r2SCAN gives WFe4Al5 [P4/mmm] an electric field gradient Vzz at W of 12.1 ×10²¹ V/m² and an EFG asymmetry parameter η at the W site of 0.00.
r2SCAN predicts that Fe2Ni9Pd [P4/mmm] has a ⟨q_Bader⟩(Fe) of 0.52 e, a ⟨q_Bader⟩(Ni) of -0.07 e and a ⟨q_Bader⟩(Pd) of -0.39 e.
r2SCAN predicts that Ra2CmSbO6 [#225] has a VB1–VB2 splitting in the spin channel of the VBM of 0.16 eV.
r2SCAN+rVV10 gives InS4SiTl [#62] a ⟨q_Bader⟩(Tl) of 0.69 e, a ⟨q_Bader⟩(In) of 1.31 e, a ⟨q_Bader⟩(Si) of 2.68 e and a ⟨q_Bader⟩(S) of -1.17 e.
r2SCAN predicts that IrPdRu [#156] has a rigidity modulus of 128 GPa, an E-modulus of 333 GPa, a Poisson's ratio of 0.30, a theoretical density of 15.6 g/cm^3, a modulus of hydrostatic compression of 283 GPa and a universal anisotropy index A^U of 0.66.
r2SCAN predicts that FO3TlU [#11] has a hole band mass in a direction inclined at 2° to [100] of 3.4 m_e, a b-axis hole mass mh,b of 7.5 m_e and a hole effective mass at 2 degrees from the direction perpendicular to the ab plane of 23 m_e.
r2SCAN gives the 119Sn Mössbauer spectrum of Ga3La2Ni4Sn [#115] an isomeric shift of Sn referred to CaSnO3 or SnO2 of 1.71 mm/s, a quadrupole splitting (QS) at the Sn site of 0.90 mm/s, an electric field gradient Vzz at Sn of -10.8 ×10²¹ V/m² and an EFG asymmetry parameter η at the Sn site of 0.00.
r2SCAN+rVV10 gives C16H17N5O2 [#9] a C 2p orbital occupancy per atom of 2.7, a mean energy of the filled carbon 2p states measured from the valence band edge of -4.48 eV, a H 1s orbital occupancy per atom of 0.6, a mean energy of the filled hydrogen 1s states measured from the valence band edge of -4.93 eV, an O 2p orbital occupancy per atom of 4.6 and a mean energy of the filled oxygen 2p states measured from the valence band edge of -3.00 eV.
r2SCAN predicts that FeRuV2 [#123] has a real permittivity ε′ at 633 nm of 10 and an imaginary dielectric function ε2(633 nm) of 29.
r2SCAN+U+rVV10 predicts that AgI4MnTl [#82] has a nearest-neighbour bond length d(Mn–I) of 2.77 angstrom, a nearest-neighbour bond length d(Ag–I) of 2.82 angstrom and a nearest-neighbour bond length d(Tl–I) of 3.47 angstrom.
r2SCAN predicts that La2PtCuGe4 [Amm2] has a Drude plasma energy ħΩ_p of 3.25 eV, a √⟨v_F²⟩ of 5.24 ×10⁵ m/s, a figure of merit ρ0λ of 26.2 ×10⁻¹⁶ Ω m², a minimum plasma energy ħω_p of 2.59 eV, a largest intraband plasma frequency of 3.74 eV and a best-axis ρλ of 20.6 ×10⁻¹⁶ Ω m².
r2SCAN gives ScIrPtGa [Pmmm] a Sc 3d orbital occupancy per atom of 1.9, a normalized first moment of the occupied Sc 3d projected density of states about EF of -3.58 eV, an Ir 5d orbital occupancy per atom of 8.1, a normalized first moment of the occupied Ir 5d projected density of states about EF of -3.09 eV, a Pt 5d orbital occupancy per atom of 8.9 and a normalized first moment of the occupied Pt 5d projected density of states about EF of -4.21 eV.
r2SCAN predicts that Pt3RhTi4 [#6] has a Drude plasma energy ħΩ_p of 2.88 eV, a √⟨v_F²⟩ of 2.90 ×10⁵ m/s, a figure of merit ρ0λ of 18.2 ×10⁻¹⁶ Ω m², a minimum plasma energy ħω_p of 2.83 eV, a largest intraband plasma frequency of 2.96 eV and a best-axis ρλ of 17.2 ×10⁻¹⁶ Ω m².
HSE06 gives La3PaRb3S8 [#166] a calculated smallest direct gap of 1.83 eV.
r2SCAN+rVV10 gives AgGe2Te4 [#111] a mean atoms-in-molecules (AIM) basin volume for Ag of 24.4 Å3, a mean atoms-in-molecules (AIM) basin volume for Ge of 22.4 Å3 and a mean atoms-in-molecules (AIM) basin volume for Te of 37.9 Å3.
r2SCAN+rVV10 predicts that Br6In3RbTl2 [#12] has an electric field gradient Vzz at Rb of -1.07 ×10²¹ V/m², an EFG asymmetry parameter η at the Rb site of 0.99, an abs(CQ) for Rb of 3.44 MHz, a max. NQR freq. (Rb) of 1.98 MHz, an electric field gradient Vzz at Tl of -1.44 ×10²¹ V/m² and an EFG asymmetry parameter η at the Tl site of 0.24.
r2SCAN predicts that H2LiNO3S [#29] has an E_form of -1.23 eV per atom.
HSE06 predicts that ordered Cs2KSb0.5As0.5 [#187] has a calculated bandgap energy of 0.72 eV.
r2SCAN predicts that Pd7Al2Sn [I4/mmm] has a PDOS(EF) of palladium 4d orbitals per eV per atom of Pd of 0.15, a PDOS(EF) of aluminum 3p orbitals per eV per atom of Al of 0.25, a PDOS(EF) of tin 5s orbitals per eV per atom of Sn of 0.064 and a PDOS(EF) of tin 5p orbitals per eV per atom of Sn of 0.39.
r2SCAN predicts that CoPt2 [#139] has a rigidity modulus of 98.9 GPa, an E-modulus of 261 GPa, a Poisson's ratio of 0.32, a theoretical density of 17.7 g/cm^3, a modulus of hydrostatic compression of 239 GPa and a universal anisotropy index A^U of 0.67.
r2SCAN+rVV10 gives F4H2Np [#10] an onset of opposite-spin states below the top of the valence band of 2.75 eV and an energy of the other spin channel's band edge above the conduction band minimum of 1.04 eV.
r2SCAN gives BLiO3Rb2 [#5] an effective mass of holes at 3° to the c-axis of 5.7 m_e.
r2SCAN gives Ge4La2NiZn [#38] an E_form of -0.72 eV per atom.
r2SCAN gives Ga2Ti5V [#115] a Ti 3d orbital occupancy per atom of 2.9, a normalized first moment of the occupied Ti 3d projected density of states about EF of -1.38 eV, a V 3d orbital occupancy per atom of 3.9, a normalized first moment of the occupied V 3d projected density of states about EF of -1.35 eV, a Ga 4s orbital occupancy per atom of 1.2 and a normalized first moment of the occupied Ga 4s projected density of states about EF of -7.05 eV.